Simulation summary

| Crystal | Space group | Case | Method | Result | experiment |
|---|---|---|---|---|---|
| t-hafnium oxide | - | at 8 GPa | GGA-PBE | cell parameter a 3.567 Å; unit-cell parameter c 5.154 Å; calculated density 10.66 g/cm3; mean NN distance 2.067 Å; minimum Hf–neighbor distance d_min 2.067 Å | HfO2 (tetragonal, P42/nmc) at ambient pressure: density = 10.01 g/cm³ (theoretical density) |
| Zn₂SSe | P4̄m2 | - | revPBE+D3(BJ) | average volume per atom 20.7 A^3/atom | - |
| LiSbO₂ | R3̄m | - | SevenNet-l3i5+D3(BJ) (machine-learned potential) | bulk modulus B 81 GPa | - |
| Ga₆AsSb₅ | Cm | +1% biaxial strain in the (001) plane, other dimensions held | r²SCAN | energy difference ΔE with respect to the unstrained lattice 2.168 meV atom⁻¹; direction-averaged in-plane stress σ_ip (positive for tension) 1.301 GPa | - |
| Au | Im-3m | - | LAK | N(E) within ~0.2 eV of E_F 0.270 states/eV per atom; avg. Fermi velocity v_F 14.90 10⁵ m/s; elastic stiffness constant C11 94.58 GPa; elastic stiffness constant C12 100.9 GPa; elastic stiffness constant C44 33.43 GPa | - |
| LiRh | P-6m2 | -3% biaxial strain in the (0001) plane, other dimensions held | GGA-PBEsol | minimum optical phonon frequency ω_min at the Γ point (imaginary modes negative) 183.1 1/cm | - |
| Mo₂S₃Te | P3̄m1 | P3m1 order with 5% unlike pairs | PBE+D3(BJ) | total energy with respect to the P3m1 configuration with 20% unlike-atom pairs 5.737 meV atom⁻¹ | - |
| HfTaNbN₃ | Cm | - | GGA-PBE | N(E) within ~0.4 eV of E_F 0.321 states/eV per atom | - |